Relaxed structures from a DFT study of the reaction SiF4(g) → SiF3* + F* (dissociative adsorption; SiF3 goes to the Si rest atom and F to the Si adatom) at an adatom and the nearest rest atom (bare Si and bare Si) on clean Si(111)-2×2 with adatoms

They can include metastable forms, forms that only their symmetry keeps from distorting, and reference structures, such as a clean host or a free molecule. Many lattices were held, and may come from another functional. Learned potentials proposed many of the starting structures, and made any amorphous part.

A slab (4 F, 12 H and 100 Si atoms), relaxed in r2SCAN+rVV10 with the first 36 atoms held:
116
Lattice="13.3149 0 0 6.6575 11.5311 0 0 0 30" pbc="T T F"
H 0 0 6
H 6.657 0 6
H 3.329 1.922 6
H 9.986 1.922 6
H 6.658 3.844 6
H 13.315 3.844 6
H 3.329 5.766 6
H 9.986 5.766 6
H 6.657 7.687 6
H 13.315 7.687 6
H 9.986 9.609 6
H 16.644 9.609 6
Si 0 0 7.49
Si 6.657 0 7.49
Si 3.329 1.922 7.49
Si 9.986 1.922 7.49
Si 6.658 3.844 7.49
Si 13.315 3.844 7.49
Si 3.329 5.766 7.49
Si 9.986 5.766 7.49
Si 6.657 7.687 7.49
Si 13.315 7.687 7.49
Si 9.986 9.609 7.49
Si 16.644 9.609 7.49
Si 2.219 0 8.275
Si 8.877 0 8.275
Si 5.548 1.922 8.275
Si 12.205 1.922 8.275
Si 2.219 3.844 8.275
Si 8.877 3.844 8.275
Si 5.548 5.766 8.275
Si 12.205 5.766 8.275
Si 8.877 7.687 8.275
Si 15.534 7.687 8.275
Si 5.548 9.609 8.275
Si 12.205 9.609 8.275
Si 2.213 0.005 10.635
Si 5.548 1.923 10.587
Si 12.211 1.922 10.636
Si 15.529 3.839 10.636
Si 8.876 3.851 10.635
Si 5.555 5.767 10.636
Si 12.207 5.766 10.587
Si 8.874 7.683 10.636
Si 15.532 7.692 10.635
Si 5.548 9.608 10.587
Si 12.212 9.609 10.635
Si 15.532 11.525 10.635
Si 4.448 0.021 11.387
Si 7.745 1.924 11.388
Si 4.45 3.824 11.388
Si 11.111 3.866 11.394
Si 14.401 5.766 11.397
Si 4.45 7.708 11.395
Si 11.109 7.666 11.393
Si 7.742 9.608 11.395
Si 17.766 11.508 11.393
Si 14.423 1.922 11.454
Si 7.768 5.767 11.454
Si 14.426 9.608 11.451
Si 4.471 0.06 13.737
Si 7.705 1.924 13.738
Si 4.474 3.782 13.739
Si 11.134 3.911 13.746
Si 11.135 7.622 13.745
Si 17.79 7.755 13.749
Si 7.691 9.611 13.747
Si 17.792 11.464 13.744
Si 14.414 1.922 13.827
Si 7.772 5.774 13.827
Si 14.349 5.766 13.751
Si 14.429 9.601 13.822
Si 9.997 1.922 14.184
Si 3.329 5.767 14.176
Si 9.984 9.604 14.18
Si 3.314 1.922 14.627
Si 6.665 3.854 14.629
Si 13.323 11.521 14.615
Si 13.316 0.006 14.657
Si 13.317 3.839 14.658
Si 9.981 5.767 14.656
Si 6.66 7.683 14.656
Si 13.317 7.696 14.658
Si 16.635 9.612 14.656
Si 16.631 5.78 16.45
Si 9.971 9.608 16.448
Si 9.988 1.931 16.452
Si 6.624 0.055 17.002
Si 3.37 1.918 17.021
Si 6.637 3.805 17.024
Si 13.226 3.973 17.061
Si 10.13 5.782 17.055
Si 13.236 7.569 17.063
Si 6.586 7.827 17.06
Si 16.784 9.617 17.059
Si 19.882 11.413 17.057
Si 8.943 0.107 17.592
Si 12.085 1.927 17.591
Si 8.957 3.761 17.587
Si 15.568 3.961 17.581
Si 5.425 5.792 17.581
Si 15.582 7.602 17.572
Si 8.928 7.79 17.585
Si 12.075 9.604 17.59
Si 8.905 11.417 17.585
Si 5.539 1.934 17.878
Si 12.199 5.774 18.17
Si 18.855 9.616 18.171
Si 9.956 1.935 18.874
Si 16.639 5.77 18.86
Si 9.987 9.639 18.871
F 4.371 0.595 20.055
F 7.262 2.299 20.073
Si 5.835 1.416 20.202
F 6.634 0.052 20.515
F 5.331 2.257 21.463

A slab (4 F, 12 H and 100 Si atoms), relaxed in r2SCAN+rVV10 with the first 36 atoms held:
116
Lattice="13.3149 0 0 6.6575 11.5311 0 0 0 30" pbc="T T F"
H 0 0 6
H 6.657 0 6
H 3.329 1.922 6
H 9.986 1.922 6
H 6.658 3.844 6
H 13.315 3.844 6
H 3.329 5.766 6
H 9.986 5.766 6
H 6.657 7.687 6
H 13.315 7.687 6
H 9.986 9.609 6
H 16.644 9.609 6
Si 0 0 7.49
Si 6.657 0 7.49
Si 3.329 1.922 7.49
Si 9.986 1.922 7.49
Si 6.658 3.844 7.49
Si 13.315 3.844 7.49
Si 3.329 5.766 7.49
Si 9.986 5.766 7.49
Si 6.657 7.687 7.49
Si 13.315 7.687 7.49
Si 9.986 9.609 7.49
Si 16.644 9.609 7.49
Si 2.219 0 8.275
Si 8.877 0 8.275
Si 5.548 1.922 8.275
Si 12.205 1.922 8.275
Si 2.219 3.844 8.275
Si 8.877 3.844 8.275
Si 5.548 5.766 8.275
Si 12.205 5.766 8.275
Si 8.877 7.687 8.275
Si 15.534 7.687 8.275
Si 5.548 9.609 8.275
Si 12.205 9.609 8.275
Si 2.213 0.005 10.637
Si 5.544 1.922 10.585
Si 12.208 1.921 10.635
Si 15.528 3.838 10.637
Si 8.876 3.851 10.634
Si 5.554 5.768 10.637
Si 12.208 5.768 10.586
Si 8.874 7.683 10.638
Si 15.531 7.691 10.638
Si 5.549 9.605 10.586
Si 12.212 9.605 10.637
Si 15.533 11.524 10.634
Si 4.449 0.018 11.389
Si 7.737 1.922 11.378
Si 4.449 3.825 11.389
Si 11.113 3.872 11.39
Si 14.4 5.764 11.401
Si 11.107 7.664 11.399
Si 17.764 7.709 11.4
Si 7.742 9.608 11.4
Si 17.769 11.501 11.39
Si 14.42 1.922 11.452
Si 7.768 5.766 11.453
Si 14.425 9.607 11.451
Si 4.476 0.054 13.743
Si 7.713 1.922 13.719
Si 4.477 3.788 13.742
Si 11.128 3.905 13.734
Si 17.786 11.469 13.733
Si 14.4 1.921 13.824
Si 7.775 5.777 13.827
Si 14.344 5.758 13.758
Si 11.13 7.613 13.755
Si 17.786 7.759 13.756
Si 7.687 9.615 13.756
Si 14.433 9.595 13.824
Si 9.994 1.921 14.182
Si 16.641 5.77 14.18
Si 9.984 9.601 14.183
Si 3.307 1.921 14.601
Si 6.675 3.851 14.618
Si 13.333 11.521 14.615
Si 13.307 0.007 14.667
Si 13.306 3.834 14.669
Si 9.98 5.756 14.669
Si 6.658 7.681 14.658
Si 13.316 7.692 14.659
Si 16.636 9.618 14.666
Si 9.987 1.925 16.413
Si 16.628 5.783 16.456
Si 9.969 9.598 16.458
Si 6.691 0.005 17.01
Si 3.32 1.924 16.993
Si 6.689 3.84 17.013
Si 13.201 3.943 17.075
Si 10.119 5.742 17.075
Si 13.237 7.549 17.064
Si 6.581 7.827 17.064
Si 16.778 9.634 17.071
Si 19.856 11.433 17.072
Si 12.01 1.923 17.643
Si 15.548 3.973 17.586
Si 5.421 5.79 17.588
Si 15.584 7.611 17.575
Si 8.927 7.766 17.579
Si 12.078 9.587 17.589
Si 8.887 11.406 17.586
Si 9.008 0.162 17.653
Si 5.545 1.922 17.704
Si 9.005 3.682 17.656
Si 12.197 5.761 18.178
Si 18.853 9.615 18.176
Si 16.636 5.777 18.87
Si 9.973 9.607 18.872
Si 9.997 1.917 19.044
Si 5.541 1.894 20.021
F 4.318 1.073 20.609
F 6.852 1.229 20.606
F 9.992 1.927 20.642
F 5.444 3.348 20.642

A slab (4 F, 12 H and 100 Si atoms), relaxed in r2SCAN+rVV10 with the first 36 atoms held:
116
Lattice="13.3149 0 0 6.6575 11.5311 0 0 0 30" pbc="T T F"
H 0 0 6
H 6.657 0 6
H 3.329 1.922 6
H 9.986 1.922 6
H 6.658 3.844 6
H 13.315 3.844 6
H 3.329 5.766 6
H 9.986 5.766 6
H 6.657 7.687 6
H 13.315 7.687 6
H 9.986 9.609 6
H 16.644 9.609 6
Si 0 0 7.49
Si 6.657 0 7.49
Si 3.329 1.922 7.49
Si 9.986 1.922 7.49
Si 6.658 3.844 7.49
Si 13.315 3.844 7.49
Si 3.329 5.766 7.49
Si 9.986 5.766 7.49
Si 6.657 7.687 7.49
Si 13.315 7.687 7.49
Si 9.986 9.609 7.49
Si 16.644 9.609 7.49
Si 2.219 0 8.275
Si 8.877 0 8.275
Si 5.548 1.922 8.275
Si 12.205 1.922 8.275
Si 2.219 3.844 8.275
Si 8.877 3.844 8.275
Si 5.548 5.766 8.275
Si 12.205 5.766 8.275
Si 8.877 7.687 8.275
Si 15.534 7.687 8.275
Si 5.548 9.609 8.275
Si 12.205 9.609 8.275
Si 2.215 0.006 10.636
Si 5.548 1.922 10.587
Si 12.213 1.922 10.635
Si 2.216 3.837 10.636
Si 8.874 3.851 10.636
Si 5.556 5.765 10.635
Si 12.207 5.766 10.587
Si 8.873 7.681 10.636
Si 15.531 7.694 10.635
Si 5.548 9.608 10.587
Si 12.212 9.61 10.635
Si 15.53 11.525 10.635
Si 4.45 0.021 11.392
Si 7.743 1.923 11.392
Si 4.451 3.823 11.391
Si 11.109 3.865 11.392
Si 14.402 5.765 11.392
Si 4.451 7.707 11.391
Si 11.108 7.667 11.392
Si 7.743 9.609 11.392
Si 17.765 11.51 11.39
Si 1.11 1.922 11.458
Si 7.767 5.765 11.458
Si 14.424 9.609 11.456
Si 4.475 0.066 13.744
Si 7.691 1.923 13.743
Si 4.477 3.778 13.742
Si 11.134 3.91 13.743
Si 14.349 5.766 13.743
Si 11.135 7.622 13.743
Si 4.477 7.751 13.742
Si 7.691 9.61 13.745
Si 17.792 11.466 13.741
Si 1.11 1.923 13.833
Si 7.768 5.766 13.833
Si 14.422 9.61 13.829
Si 9.987 1.922 14.167
Si 3.329 5.765 14.168
Si 9.987 9.609 14.171
Si 6.661 7.682 14.65
Si 13.319 7.694 14.649
Si 16.636 9.609 14.641
Si 0.004 0.007 14.651
Si 3.322 1.923 14.651
Si 13.319 3.839 14.651
Si 6.661 3.851 14.651
Si 9.98 5.766 14.652
Si 13.318 11.526 14.651
Si 9.985 1.933 16.438
Si 3.327 5.764 16.439
Si 9.987 9.616 16.443
Si 16.785 9.612 17.038
Si 6.585 0.128 17.052
Si 3.476 1.924 17.053
Si 6.582 3.719 17.052
Si 13.241 3.974 17.053
Si 10.133 5.77 17.054
Si 13.242 7.563 17.051
Si 6.583 7.813 17.052
Si 19.896 11.411 17.052
Si 8.932 0.098 17.555
Si 12.093 1.927 17.566
Si 8.929 3.754 17.563
Si 2.273 3.939 17.564
Si 5.436 5.766 17.566
Si 15.589 7.593 17.554
Si 8.931 7.786 17.565
Si 12.099 9.611 17.566
Si 8.93 11.44 17.566
Si 5.549 1.923 18.171
Si 12.207 5.77 18.171
Si 18.855 9.612 18.158
Si 9.984 1.919 18.84
Si 16.643 5.77 18.841
Si 9.989 9.611 18.844
F 15.227 9.587 20.254
F 17.179 8.307 21.299
F 17.154 10.879 21.324
Si 16.288 9.584 21.407
F 15.537 9.562 22.776

A slab (4 F, 12 H and 100 Si atoms), relaxed in r2SCAN+rVV10 with the first 36 atoms held:
116
Lattice="13.3149 0 0 6.6575 11.5311 0 0 0 30" pbc="T T F"
H 0 0 6
H 6.657 0 6
H 3.329 1.922 6
H 9.986 1.922 6
H 6.658 3.844 6
H 13.315 3.844 6
H 3.329 5.766 6
H 9.986 5.766 6
H 6.657 7.687 6
H 13.315 7.687 6
H 9.986 9.609 6
H 16.644 9.609 6
Si 0 0 7.49
Si 6.657 0 7.49
Si 3.329 1.922 7.49
Si 9.986 1.922 7.49
Si 6.658 3.844 7.49
Si 13.315 3.844 7.49
Si 3.329 5.766 7.49
Si 9.986 5.766 7.49
Si 6.657 7.687 7.49
Si 13.315 7.687 7.49
Si 9.986 9.609 7.49
Si 16.644 9.609 7.49
Si 2.219 0 8.275
Si 8.877 0 8.275
Si 5.548 1.922 8.275
Si 12.205 1.922 8.275
Si 2.219 3.844 8.275
Si 8.877 3.844 8.275
Si 5.548 5.766 8.275
Si 12.205 5.766 8.275
Si 8.877 7.687 8.275
Si 15.534 7.687 8.275
Si 5.548 9.609 8.275
Si 12.205 9.609 8.275
Si 2.216 0.007 10.636
Si 5.548 1.922 10.588
Si 12.213 1.921 10.635
Si 2.215 3.838 10.635
Si 8.874 3.85 10.635
Si 5.555 5.766 10.635
Si 12.206 5.766 10.587
Si 8.874 7.682 10.635
Si 15.531 7.694 10.635
Si 5.548 9.608 10.588
Si 12.213 9.61 10.636
Si 15.531 11.525 10.635
Si 4.45 0.021 11.393
Si 7.744 1.922 11.391
Si 4.45 3.823 11.391
Si 11.109 3.864 11.392
Si 14.401 5.766 11.391
Si 4.45 7.708 11.392
Si 11.109 7.667 11.392
Si 7.744 9.609 11.392
Si 17.765 11.509 11.391
Si 1.109 1.922 11.457
Si 7.768 5.767 11.455
Si 14.425 9.609 11.456
Si 4.477 0.068 13.746
Si 7.693 1.923 13.742
Si 4.475 3.779 13.742
Si 11.135 3.911 13.744
Si 14.349 5.767 13.743
Si 11.135 7.624 13.744
Si 4.476 7.753 13.744
Si 7.692 9.611 13.744
Si 17.792 11.465 13.743
Si 1.109 1.923 13.831
Si 7.769 5.769 13.828
Si 14.425 9.61 13.83
Si 9.988 1.922 14.168
Si 3.329 5.766 14.169
Si 9.987 9.611 14.172
Si 3.32 1.924 14.65
Si 13.319 3.839 14.65
Si 6.663 3.854 14.64
Si 6.662 7.682 14.649
Si 13.321 11.525 14.65
Si 0.003 0.007 14.652
Si 9.98 5.767 14.651
Si 13.32 7.695 14.651
Si 16.637 9.61 14.65
Si 9.987 1.927 16.441
Si 16.637 5.777 16.441
Si 9.984 9.614 16.445
Si 6.587 3.73 17.034
Si 6.591 0.123 17.051
Si 3.467 1.929 17.051
Si 13.241 3.973 17.052
Si 10.132 5.769 17.053
Si 13.241 7.563 17.053
Si 6.583 7.816 17.052
Si 16.79 9.613 17.053
Si 19.896 11.407 17.053
Si 8.935 0.098 17.569
Si 12.095 1.925 17.564
Si 8.93 3.752 17.558
Si 15.587 3.945 17.565
Si 5.435 5.769 17.556
Si 15.588 7.598 17.567
Si 8.93 7.784 17.564
Si 12.095 9.61 17.567
Si 8.928 11.44 17.567
Si 5.552 1.93 18.136
Si 12.205 5.768 18.168
Si 18.862 9.61 18.168
Si 9.981 1.927 18.845
Si 3.333 5.765 18.845
Si 9.982 9.61 18.847
F 6.914 4.484 20.365
F 7.376 2.146 21.313
F 5.013 3.172 21.495
Si 6.547 3.458 21.491
F 6.929 4.098 22.865
